At the r²SCAN level, monoclinic Cu₂NiGeS₄ (space group C2, monoclinic) shows a Curie–Weiss temperature of -31 K.

At the r²SCAN level, tetragonal V₅CrAl₂ (space group I4/mmm, tetragonal) shows a Curie–Weiss temperature of 221 K.

According to r²SCAN, monoclinic Ag₂CuAlO₄ (space group P2/m, monoclinic) has a Curie–Weiss temperature of -52 K.

At the r²SCAN level, cubic V₆PdSn (space group Pm3̄, cubic) (remark: The state that began with all its spins parallel has moments of quite other sizes, and lies 22 meV per spin above this order in r2SCAN, which is far less than in the model. So its spins don't follow the model, and none of these values can be relied on) shows a Curie–Weiss temperature of -97 K.

According to r²SCAN, tetragonal HfCo₃Al₂ (space group P4/mmm, tetragonal) has a Curie–Weiss temperature of -4.3 K.

At the r²SCAN level, tetragonal ZrMnNiSi₂ (space group I4̄m2, tetragonal) shows a Curie–Weiss temperature of -20 K.

According to r²SCAN, monoclinic Nb₂MoO₆ (space group C2/m, monoclinic) has a Curie–Weiss temperature of -166 K.

According to r²SCAN, V4GaPN2 (space group P-6m2) has a Curie–Weiss temperature of 56 K.

According to r²SCAN, C15 LaRu₂ (space group Fd3̄m, cubic) (remark: The state that began with all its spins parallel has moments of quite other sizes, and lies 0.56 meV per spin above this order in r2SCAN, which is far less than in the model. So its spins don't follow the model, and none of these values can be relied on) has a Curie–Weiss temperature of 144 K and a maximum magnon velocity of 24 km/s.

At the r²SCAN level, hexagonal LaVSi₃ (space group P6₃/mmc, hexagonal) (remark: The state that began with all its spins parallel has lost its moments, and lies 71 meV per spin above this order in r2SCAN, which is far less than parallel spins do in the model. So its spins don't follow the model, and none of these values can be relied on) shows a Curie–Weiss temperature of -219 K.

At the r²SCAN level, trigonal CaRh₂O₆ (space group P3̄1m, trigonal) shows a Curie–Weiss temperature of 207 K.

At the r²SCAN level, cubic Ti₃Sb (space group Pm3̄m, cubic) (remark: The state that began with all its spins parallel has moments of quite other sizes, and lies 14 meV per spin above this order in r2SCAN, which is far less than in the model. So its spins don't follow the model, and none of these values can be relied on) shows a Curie–Weiss temperature of -91 K.

According to r²SCAN, tetragonal Ca₂IrN₂ (space group I4/mmm, tetragonal) has a Curie–Weiss temperature of 25 K, a total magnon bandwidth W_mag of 116 meV and a maximum magnon velocity of 28 km/s.

According to r²SCAN, orthorhombic C₄H₈Cl₃MnN (space group Cmc2₁, orthorhombic) has a Curie–Weiss temperature of -107 K.

According to r²SCAN, orthorhombic LaMnSi₂ (space group Pnma, orthorhombic) has a Curie–Weiss temperature of -98 K. Measurements on LaMnSi2 (TbFeSi2 type, Cmcm) find a Curie-Weiss temperature of 395 K.

According to r²SCAN, orthorhombic ScCoZn₂ (space group Cmcm, orthorhombic) (remark: With all its spins parallel, the crystal lies 8.8 meV per spin above this order in r2SCAN, which is far more than in the model. So its spins don't follow the model, and none of these values can be relied on) has a Curie–Weiss temperature of 397 K.

According to r²SCAN, hexagonal Hf₂Mn₃Si (space group P6₃/mmc, hexagonal) has a Curie–Weiss temperature of -919 K.

At the r²SCAN level, Ti3Fe2Sn3 (space group P-62m) shows a Curie–Weiss temperature of -114 K, a total magnon bandwidth W_mag of 350 meV, a maximum magnon velocity of 110 km/s and a minimum spin-wave velocity of 77 km/s.

At the r²SCAN level, orthorhombic TiZn (space group Pmma, orthorhombic) shows a Curie–Weiss temperature of 353 K.

According to r²SCAN, ScTaFeRu (space group F-43m) (remark: The state that began with all its spins parallel has lost its moments, and lies 9.5 meV per spin above this order in r2SCAN, which is far less than parallel spins do in the model. So its spins don't follow the model, and none of these values can be relied on) has a Curie–Weiss temperature of -107 K.

At the r2SCAN+U level, trigonal Eu₂H₃Br (space group P3̄m1, trigonal) shows a Curie–Weiss temperature of 17 K.

According to r²SCAN, cubic La₁₂Co₆Sb (space group Im3̄, cubic) has a Curie–Weiss temperature of 131 K.

At the r²SCAN level, tetragonal LaFeCuC (space group P4/nmm, tetragonal) (remark: The state that began with all its spins parallel has moments of quite other sizes, and lies 36 meV per spin above this order in r2SCAN, which is far less than in the model. So its spins don't follow the model, and none of these values can be relied on) shows a Curie–Weiss temperature of -443 K.

At the r²SCAN level, tetragonal ordered CoGa₀.₇₅Al₀.₂₅ (space group P4/mmm, tetragonal) shows a Curie–Weiss temperature of -138 K.